formula & space group & case & lab value & method & remark & result \\
\hline
Pt$_{2}$Fe$_{3}$ & #71 & - & - & MACE-MPA-0 (machine-learned potential) & - & softest optical mode frequency at q = 0 (negative if unstable) 75.24 1/cm \\
rock-salt TiN & Fm-3m & -1.2% uniaxial strain along [111] & - & SevenNet-0 (machine-learned potential) & - & softest optical mode frequency at q = 0 (negative if unstable) 485.7 1/cm \\
Ca$_{3}$Mg$_{2}$ & #127 & - & - & GGA-PBE & - & softest optical mode frequency at q = 0 (negative if unstable) 72.19 1/cm \\
otavite (CdCO$_{3}$) & - & +3% biaxial strain in the (0001) plane & unstrained CdCO3 (calcite type, R-3c): refractive index = 1.607 (at 589 nm, along c) & GGA-PBEsol & - & softest optical mode frequency at q = 0 (negative if unstable) 95.20 1/cm; orientationally averaged electronic relative permittivity ε$_{r}$,∞ 3.449; orientationally averaged refractive index in the long-wavelength limit 1.857; n$_{e}$ − n$_{o}$ -0.293 \\
Sc$_{2}$NbO$_{5}$ & #36 & - & - & MACE-MPA-0 (machine-learned potential) & - & softest optical mode frequency at q = 0 (negative if unstable) 96.50 1/cm \\
wurtzite ZnO & P63mc & -1% uniaxial strain along [11-20] & - & PET-MAD-S 1.6 (machine-learned potential) & - & softest optical mode frequency at q = 0 (negative if unstable) 91.43 1/cm \\
CsMn$_{2}$P$_{2}$ & #139 & - & - & r²SCAN & doubtful: the run may have ended in a false, metastable or unconverged electronic or spin state & softest optical mode frequency at q = 0 (negative if unstable) 69.91 1/cm \\
Ti2SiGe & Pmmm & - & - & GGA-PBEsol & - & softest optical mode frequency at q = 0 (negative if unstable) 91.17 1/cm \\